Calculated properties

## Sn2Zn3SSe4 [Cm, No. 8]
DFT-r2SCAN results
average nearest-neighbor distance at the 6-coordinate Zn site: 2.771 Å